Simulation summary

Q: What does r²SCAN give for Y2Ni3CuP4 [P-4m2, no. 115]?
A: The colour CIELAB (L*) is 75, the colour CIELAB (a*) is -1, the colour CIELAB (b*) is -1 and the colour CIELAB (C*) is 1.

Task: estimate the r²SCAN result for Ag3In [P63/mmc, no. 194].
Answer: colour CIELAB (L*) 86, colour CIELAB (a*) 3, colour CIELAB (b*) 0.00 and colour CIELAB (C*) 3